First-principles data

r2SCAN meta-GGA predicts that InAl₃N₃P (Pm) (biaxially strained by -0.75% in the (001) plane) has an a of 5.539 Å, a cell parameter along the b axis of 3.340 Å, a c-axis lattice parameter of 5.870 Å, a theoretical density of 4.109 g cm⁻³, an average nearest-neighbor distance ⟨dNN⟩ of 1.963 Å and a shortest P–neighbor distance in the first coordination shell of 2.250 Å.
r2SCAN+SOC predicts that ZrTiZn₁₀ (C2/m) has a density of states N(E) averaged over approximately EF ± 0.4 eV of 0.396 states/eV per atom.
r2SCAN+D3(BJ) gives germanium(IV) oxide (I4̄2d) a low-frequency dielectric constant of 4.9. In experiments on GeO2 (phase not stated), the static permittivity is 7.44 (in the basal plane, 298 K, infrared).
WC gives Pt₂AuIn (P4/mmm) a density of states N(E) averaged over approximately EF ± 0.2 eV of 0.183 states/eV per atom and a Fermi velocity averaged over the Fermi surface of 4.962 10⁵ m/s.
r2SCAN meta-GGA predicts that CaNi₃Al₂ (P6/mmm) (remark: without LO-TO splitting) has a highest phonon wavenumber at q = 0 (without LO–TO splitting) of 390 cm-1.
HSE06 hybrid DFT gives Lu₂ZrRh (P4/mmm) (constrained to the Hf₂ZrRh lattice) a lowest optical phonon frequency at Γ (imaginary shown as negative) of 81.53 cm-1.
r2SCAN meta-GGA predicts that VRuAu₂ (P4/mmm) (remark: doubtful) has an atomic volume of 15.6 Å³/atom.
r2SCAN+rVV10 predicts that Mg3FeO4 (Pm-3m) (remark: not the ground state) has an atomic volume of 9.4 Å³/atom.
r2SCAN meta-GGA predicts that Ga₂B₄N₃P₃ (C222) (constrained to the Al₂B₄N₃P₃ lattice) has a theoretical direct band gap of 0.852 eV.
HISS gives Sr₃ZnGe₃Si₂ (P6̄2m) a density of states N(E) averaged over approximately EF ± 0.2 eV of 0.258 states/eV per atom.
MACE-MPA-0 (machine-learned potential) gives Hf₂InN (R3̄m) (remark: without LO-TO splitting) a highest phonon wavenumber at q = 0 (without LO–TO splitting) of 353 cm-1.
SevenNet-0 (machine-learned potential) predicts that Zr₄InSiC₂ (P6̄m2) has a lowest optical phonon frequency at Γ (imaginary shown as negative) of 61.43 cm-1.
B3LYP+SOC gives Pb₃SiO₈ (Immm) a theoretical direct band gap of 1.079 eV.
r2SCAN meta-GGA gives Zn₂HfO₄ (Imma) an atomic volume of 11.7 Å³/atom.
AM05 predicts that wurtzite-derived Mg₂SbN₃ (uniaxially strained by -2.4% along [001]) has a theoretical bandgap energy of 1.59 eV.
PET-MAD-S 1.6 (machine-learned potential) predicts that Cu2ZnI4 (I-42m) has a B0 of 24 GPa.